wurtzite-phase AlN(0001) layer between two tungsten (110) contacts held at the same potential, 8 cation planes thick, bcc W strained to fit the film, abrupt single-domain model, polarized from bottom to top, with one N moved from the film's outermost layer into the electrode at the bottom interface, one per 42 Å², neutral cell, planes counted from the interface that the polarization points away from by r²SCAN+rVV10 (remark: not checked against measurements) → g(E_F) for cation layer 1 0.019 per eV per cation, g(E_F) for cation layer 2 0.0012 per eV per cation, g(E_F) for cation layer 3 0.00012 per eV per cation, g(E_F) for cation layer 4 1.6e-05 per eV per cation, g(E_F) for cation layer 5 4.7e-05 per eV per cation, g(E_F) for cation layer 6 0.00060 per eV per cation
a shorted capacitor of polar (Pca21) Hf0.5Zr0.5O2 (111) between Ru(0001) electrodes, 6 cation planes thick, ordered alloy, hcp Ru strained to fit the film, abrupt single-domain model, polarization counted from cubic fluorite, with 1/2 O removed for each outermost cation at its top interface, polarized away from the top interface, planes counted from the interface that the polarization points away from by r²SCAN+rVV10 (remark: not checked against measurements) → g(E_F) for cation layer 1 0.16 per eV per cation, g(E_F) for cation layer 2 0.0082 per eV per cation, g(E_F) for cation layer 3 0.00041 per eV per cation, g(E_F) for cation layer 4 0.00040 per eV per cation, g(E_F) for cation layer 5 0.0069 per eV per cation, g(E_F) for cation layer 6 0.14 per eV per cation
short-circuited Pt(001)/PbTiO3(001)/Pt(001) capacitor with a tetragonal P4mm film, 17 cation planes thick, ending in TiO2, fcc Pt strained to fit the film, abrupt single-domain model, with Sn in place of all the outermost cations at its top interface, polarized away from the top interface, planes counted from the interface that the polarization points away from by r²SCAN+rVV10 (remark: not checked against measurements) → g(E_F) for cation layer 1 0.028 per eV per cation, g(E_F) for cation layer 2 0.0053 per eV per cation, g(E_F) for cation layer 3 0.0021 per eV per cation, g(E_F) for cation layer 4 9.5e-05 per eV per cation, g(E_F) for cation layer 5 5.6e-05 per eV per cation, g(E_F) for cation layer 6 8.9e-06 per eV per cation
wurtzite-phase GaN(0001) layer between two molybdenum (110) contacts held at the same potential, 8 cation planes thick, bcc Mo strained to fit the film, abrupt single-domain model, planes counted from the interface that the polarization points away from by r²SCAN+rVV10 (remark: not checked against measurements) → g(E_F) for cation layer 1 0.025 per eV per cation, g(E_F) for cation layer 2 0.0021 per eV per cation, g(E_F) for cation layer 3 0.00029 per eV per cation, g(E_F) for cation layer 4 6.9e-05 per eV per cation, g(E_F) for cation layer 5 0.00023 per eV per cation, g(E_F) for cation layer 6 0.0017 per eV per cation
a shorted capacitor of wurtzite AlN (0001) between RuAl(110) electrodes, 8 cation planes thick, CsCl-type RuAl strained to fit the film, abrupt single-domain model, planes counted from the interface that the polarization points away from by r²SCAN+rVV10 (remark: not checked against measurements; the electrode is strained by up to 6.2%; an electrode reconstructed) → g(E_F) for cation layer 1 0.010 per eV per cation, g(E_F) for cation layer 2 0.00079 per eV per cation, g(E_F) for cation layer 3 8.6e-05 per eV per cation, g(E_F) for cation layer 4 1.5e-05 per eV per cation, g(E_F) for cation layer 5 5.9e-05 per eV per cation, g(E_F) for cation layer 6 0.00045 per eV per cation
wurtzite-phase ZnO(0001) layer between two rhodium (111) contacts held at the same potential, film: 8 cation layers, single domain, electrodes: FCC Rh strained to film, interfaces: abrupt, layer numbering: ascending in the direction of P by r²SCAN+rVV10 (remark: not checked against measurements) → g(E_F) for cation layer 1 0.036 per eV per cation, g(E_F) for cation layer 2 0.0030 per eV per cation, g(E_F) for cation layer 3 0.00065 per eV per cation, g(E_F) for cation layer 4 0.00026 per eV per cation, g(E_F) for cation layer 5 0.00035 per eV per cation, g(E_F) for cation layer 6 0.0019 per eV per cation
wurtzite-phase AlN(0001) layer between two rhodium (001) contacts held at the same potential, film: 8 cation layers, single domain, electrodes: FCC Rh strained to film, interfaces: abrupt, layer numbering: ascending in the direction of P by r²SCAN+rVV10 (remark: not checked against measurements) → g(E_F) for cation layer 1 0.015 per eV per cation, g(E_F) for cation layer 2 0.0013 per eV per cation, g(E_F) for cation layer 3 0.00017 per eV per cation, g(E_F) for cation layer 4 3e-05 per eV per cation, g(E_F) for cation layer 5 8.7e-05 per eV per cation, g(E_F) for cation layer 6 0.00080 per eV per cation
Pca2_1 Hf0.5Zr0.5O2(001) ferroelectric capacitor with Si-terminated WSi2(001) electrodes under short-circuit boundary conditions, 8 cation planes thick, ordered alloy, tetragonal WSi2 strained to fit the film, abrupt single-domain model, polarization counted from cubic fluorite, planes counted from the interface that the polarization points away from by r²SCAN+rVV10 (remark: not checked against measurements) → g(E_F) for cation layer 1 0.061 per eV per cation, g(E_F) for cation layer 2 0.0031 per eV per cation, g(E_F) for cation layer 3 0.00019 per eV per cation, g(E_F) for cation layer 4 1.4e-05 per eV per cation, g(E_F) for cation layer 5 2.4e-05 per eV per cation, g(E_F) for cation layer 6 0.00033 per eV per cation
zero-bias MIM junction of FE Hf0.5Zr0.5O2(001) (Pca2_1) with Mo(110) on both sides, 8 cation planes thick, ordered alloy, at +2% biaxial strain, bcc Mo strained to fit the film, abrupt single-domain model, polarization counted from cubic fluorite, planes counted from the interface that the polarization points away from by r²SCAN+rVV10 (remark: not checked against measurements) → g(E_F) for cation layer 1 0.10 per eV per cation, g(E_F) for cation layer 2 0.0064 per eV per cation, g(E_F) for cation layer 3 0.00035 per eV per cation, g(E_F) for cation layer 4 3.6e-05 per eV per cation, g(E_F) for cation layer 5 7.5e-05 per eV per cation, g(E_F) for cation layer 6 0.00099 per eV per cation
wurtzite-phase AlN(0001) layer between two platinum (111) contacts held at the same potential, film: 16 cation layers, single domain, electrodes: FCC Pt strained to film, interfaces: abrupt, layer numbering: ascending in the direction of P by r²SCAN+rVV10 (remark: not checked against measurements; an electrode reconstructed) → g(E_F) for cation layer 1 0.0066 per eV per cation, g(E_F) for cation layer 2 0.0013 per eV per cation, g(E_F) for cation layer 3 0.00014 per eV per cation, g(E_F) for cation layer 4 1.4e-05 per eV per cation, g(E_F) for cation layer 5 1.8e-06 per eV per cation, g(E_F) for cation layer 6 2.1e-07 per eV per cation
zero-bias MIM junction of FE HfO2(111) (Pca2_1) with Ru(0001) on both sides, 6 cation planes thick, hcp Ru strained to fit the film, abrupt single-domain model, polarization counted from cubic fluorite, planes counted from the interface that the polarization points away from by r²SCAN+rVV10 (remark: not checked against measurements) → g(E_F) for cation layer 1 0.11 per eV per cation, g(E_F) for cation layer 2 0.0053 per eV per cation, g(E_F) for cation layer 3 0.00027 per eV per cation, g(E_F) for cation layer 4 0.00033 per eV per cation, g(E_F) for cation layer 5 0.0063 per eV per cation, g(E_F) for cation layer 6 0.13 per eV per cation
wurtzite GaN(0001) capacitor with Re(0001) electrodes under short-circuit boundary conditions, 8 cation planes thick, hcp Re strained to fit the film, abrupt single-domain model, planes counted from the interface that the polarization points away from by r²SCAN+rVV10 (remark: not checked against measurements) → g(E_F) for cation layer 1 0.026 per eV per cation, g(E_F) for cation layer 2 0.0020 per eV per cation, g(E_F) for cation layer 3 0.00026 per eV per cation, g(E_F) for cation layer 4 7.1e-05 per eV per cation, g(E_F) for cation layer 5 0.00024 per eV per cation, g(E_F) for cation layer 6 0.0022 per eV per cation
FE KNbO3 (tetragonal, P4mm, (001) orientation) contacted on both sides by TiN(001) electrodes shorted together, 17 cation planes thick, ending in NbO2, rock-salt TiN strained to fit the film, abrupt single-domain model, planes counted from the interface that the polarization points away from by r²SCAN+rVV10 (remark: not checked against measurements; the electrode is strained by up to 6.0%) → g(E_F) for cation layer 1 0.31 per eV per cation, g(E_F) for cation layer 2 0.0040 per eV per cation, g(E_F) for cation layer 3 0.38 per eV per cation, g(E_F) for cation layer 4 0.0042 per eV per cation, g(E_F) for cation layer 5 0.24 per eV per cation, g(E_F) for cation layer 6 0.0031 per eV per cation
a shorted capacitor of wurtzite AlN (0001) between N-ended NbN(111) electrodes, 8 cation planes thick, rock-salt NbN strained to fit the film, abrupt single-domain model, planes counted from the interface that the polarization points away from by r²SCAN+rVV10 (remark: not checked against measurements; an electrode reconstructed) → g(E_F) for cation layer 1 0.0014 per eV per cation, g(E_F) for cation layer 2 0.00024 per eV per cation, g(E_F) for cation layer 3 4.6e-05 per eV per cation, g(E_F) for cation layer 4 1.1e-05 per eV per cation, g(E_F) for cation layer 5 9e-06 per eV per cation, g(E_F) for cation layer 6 3e-05 per eV per cation
FE Hf0.5Zr0.5O2(001) (Pca2_1) between (001)-oriented rhodium plates with no voltage across them, fcc rhodium strained onto a cation-ordered film of 8 cation planes, sharp-interface monodomain model, polarization relative to the cubic CaF₂-type structure, first plane at the tail of the polarization vector by r²SCAN+rVV10 (remark: not checked against measurements; the electrode is strained by up to 6.2%; an electrode reconstructed) → g(E_F) for cation layer 1 0.046 per eV per cation, g(E_F) for cation layer 2 0.0023 per eV per cation, g(E_F) for cation layer 3 0.00016 per eV per cation, g(E_F) for cation layer 4 1.5e-05 per eV per cation, g(E_F) for cation layer 5 4e-05 per eV per cation, g(E_F) for cation layer 6 0.00050 per eV per cation
a shorted capacitor of wurtzite Ga0.67Sc0.33N (0001) between Pt(111) electrodes, 8 cation planes thick, ordered alloy with zigzag chains of the rarer cation, fcc Pt strained to fit the film, abrupt single-domain model, planes counted from the interface that the polarization points away from by r²SCAN+rVV10 (remark: not checked against measurements) → g(E_F) for cation layer 1 0.038 per eV per cation, g(E_F) for cation layer 2 0.0043 per eV per cation, g(E_F) for cation layer 3 0.00066 per eV per cation, g(E_F) for cation layer 4 0.00017 per eV per cation, g(E_F) for cation layer 5 0.00046 per eV per cation, g(E_F) for cation layer 6 0.0023 per eV per cation
short-circuited MoN(0001)/Pca2_1-ZrO2(111)/MoN(0001) heterostructure with each electrode terminated by its Mo plane, ferroelectric thickness 6 cation layers, mismatch strain applied to NiAs-type MoN, abrupt junctions, one domain, P referred to centrosymmetric cubic fluorite, layer 1 next to the electrode that P points away from by r²SCAN+rVV10 (remark: not checked against measurements; the film became distorted at an interface) → g(E_F) for cation layer 1 0.046 per eV per cation, g(E_F) for cation layer 2 0.0026 per eV per cation, g(E_F) for cation layer 3 0.00018 per eV per cation, g(E_F) for cation layer 4 0.00043 per eV per cation, g(E_F) for cation layer 5 0.0096 per eV per cation, g(E_F) for cation layer 6 0.16 per eV per cation
FE Hf0.5Zr0.5O2(111) (Pca2_1) between (111)-oriented platinum plates with no voltage across them, fcc platinum strained onto a cation-ordered film of 4 cation planes, sharp-interface monodomain model, polarization relative to the cubic CaF₂-type structure, first plane at the tail of the polarization vector by r²SCAN+rVV10 (remark: not checked against measurements; an electrode reconstructed) → g(E_F) for cation layer 1 0.029 per eV per cation, g(E_F) for cation layer 2 0.0020 per eV per cation, g(E_F) for cation layer 3 0.0024 per eV per cation, g(E_F) for cation layer 4 0.038 per eV per cation
(001)-oriented ferroelectric PbTiO3 film (P4mm) sandwiched between short-circuited nickel-terminated NiAl(001) electrodes, ferroelectric thickness 17 cation layers, TiO2 terminal planes, CsCl-structure NiAl contacts strained to match the film, ideally abrupt interfaces, one domain, first layer next to the electrode that P points away from by r²SCAN+rVV10 (remark: not checked against measurements) → g(E_F) for cation layer 1 0.024 per eV per cation, g(E_F) for cation layer 2 0.00099 per eV per cation, g(E_F) for cation layer 3 0.00090 per eV per cation, g(E_F) for cation layer 4 5.7e-05 per eV per cation, g(E_F) for cation layer 5 2.7e-05 per eV per cation, g(E_F) for cation layer 6 1e-05 per eV per cation
Pca2_1 ZrO2(001) ferroelectric capacitor with Ni-terminated NiSi2(001) electrodes under short-circuit boundary conditions, 8 cation planes thick, fluorite-type NiSi2 strained to fit the film, abrupt single-domain model, polarization counted from cubic fluorite, planes counted from the interface that the polarization points away from by r²SCAN+rVV10 (remark: not checked against measurements; the electrode is strained by up to 5.8%) → g(E_F) for cation layer 1 0.042 per eV per cation, g(E_F) for cation layer 2 0.0022 per eV per cation, g(E_F) for cation layer 3 0.00012 per eV per cation, g(E_F) for cation layer 4 1.2e-05 per eV per cation, g(E_F) for cation layer 5 2.2e-05 per eV per cation, g(E_F) for cation layer 6 0.00030 per eV per cation
zero-bias MIM junction of FE Hf0.5Zr0.5O2(001) (Pca2_1) with W(110) on both sides, 8 cation planes thick, ordered alloy, bcc W strained to fit the film, abrupt single-domain model, polarization counted from cubic fluorite, with Nb in place of all the outermost cations and 1/2 O added for each outermost cation at its top interface, polarized away from the top interface, planes counted from the interface that the polarization points away from by r²SCAN+rVV10 (remark: not checked against measurements) → g(E_F) for cation layer 1 0.29 per eV per cation, g(E_F) for cation layer 2 0.0089 per eV per cation, g(E_F) for cation layer 3 0.00046 per eV per cation, g(E_F) for cation layer 4 4.4e-05 per eV per cation, g(E_F) for cation layer 5 5.5e-05 per eV per cation, g(E_F) for cation layer 6 0.00059 per eV per cation
wurtzite Al0.67Sc0.33N(0001) film sandwiched between Ta-terminated TaN(111) electrodes under short-circuit conditions, 8 cation layers, cation-ordered alloy with the minority species in zigzag chains, rocksalt-structured TaN strained into lattice match with the film, sharp-interface monodomain model, layers indexed from the interface at the tail of P by r²SCAN+rVV10 (remark: not checked against measurements; the electrode is strained by up to 5.4%) → g(E_F) for cation layer 1 0.032 per eV per cation, g(E_F) for cation layer 2 0.0035 per eV per cation, g(E_F) for cation layer 3 0.00042 per eV per cation, g(E_F) for cation layer 4 7.5e-05 per eV per cation, g(E_F) for cation layer 5 0.00020 per eV per cation, g(E_F) for cation layer 6 0.0013 per eV per cation
a shorted capacitor of wurtzite Al0.67Sc0.33N (0001) between SrO-ended SrIrO3(001) electrodes, 8 cation planes thick, ordered alloy with zigzag chains of the rarer cation, cubic perovskite SrIrO3 strained to fit the film, single domain, polarity named as it started, planes counted from the interface that the polarization points away from by r²SCAN+rVV10 (remark: not checked against measurements; the electrode is strained by up to 5.1%; the film didn't stay uniform, so its phase and any polarization are only the starting ones; an electrode reconstructed; an interface reacted) → g(E_F) for cation layer 1 0.0042 per eV per cation, g(E_F) for cation layer 2 0.00036 per eV per cation, g(E_F) for cation layer 3 5.8e-05 per eV per cation, g(E_F) for cation layer 4 1.4e-05 per eV per cation, g(E_F) for cation layer 5 3.2e-05 per eV per cation, g(E_F) for cation layer 6 0.00014 per eV per cation
wurtzite Al0.75Sc0.25N(0001) capacitor with Zr-terminated ZrB2(0001) electrodes under short-circuit boundary conditions, 8 cation planes thick, ordered alloy with zigzag chains of the rarer cation, AlB2-type ZrB2 strained to fit the film, abrupt single-domain model, planes counted from the interface that the polarization points away from by r²SCAN+rVV10 (remark: not checked against measurements) → g(E_F) for cation layer 1 0.056 per eV per cation, g(E_F) for cation layer 2 0.0070 per eV per cation, g(E_F) for cation layer 3 0.0015 per eV per cation, g(E_F) for cation layer 4 0.00019 per eV per cation, g(E_F) for cation layer 5 0.00011 per eV per cation, g(E_F) for cation layer 6 0.00081 per eV per cation